DFT results

wurtzite AlN with Sc on 41.7% of the cation sites, with the dopants filling whole columns along c, stress-free, Al28Sc20N48 cell, uniform polarization reversal through the layered hexagonal structure by GGA-PBEsol -> spontaneous polarization P_s (half the switched charge along c) 97.4 μC/cm²